PBEsol+DMFT at 600 K with a fixed double counting, paramagnetic gives FeMn2V8 [No. 12] a DMFT-calculated electronic gap of the paramagnet of 0.0 eV, a DMFT mass enhancement of 1.24, a DMFT-calculated electronic heat capacity coefficient per f.u. of 21.0 mJ/(mol K²), a largest DMFT instantaneous on-site magnetic moment (z component) of 1.91 μ_B and a largest long-time local moment (z component, paramagnetic DMFT) of 0.17 μ_B.
r²SCAN+DMFT at 600 K with a fixed double counting, paramagnetic gives Ni5Al3 [Cmmm] a DMFT-calculated electronic gap of the paramagnet of 0.0 eV, a DMFT mass enhancement of 1.26, a DMFT-calculated electronic heat capacity coefficient per f.u. of 10.1 mJ/(mol K²), a largest DMFT instantaneous on-site magnetic moment (z component) of 0.96 μ_B and a largest long-time local moment (z component, paramagnetic DMFT) of 0.06 μ_B.
PBEsol+DMFT at 600 K with a fixed double counting, paramagnetic predicts that NiMn2 [No. 139] has a DMFT-calculated electronic gap of the paramagnet of 0.0 eV, a largest DMFT instantaneous on-site magnetic moment (z component) of 3.66 μ_B and a largest long-time local moment (z component, paramagnetic DMFT) of 3.49 μ_B.
r²SCAN+DMFT at 600 K with a fixed double counting, paramagnetic predicts that Pt3Te2 [No. 155] has a DMFT-calculated electronic gap of the paramagnet of 0.0 eV, a DMFT mass enhancement of 1.05, a DMFT-calculated electronic heat capacity coefficient per f.u. of 3.9 mJ/(mol K²) and an instantaneous local moment from dynamical mean-field theory of 0.880 μ_B.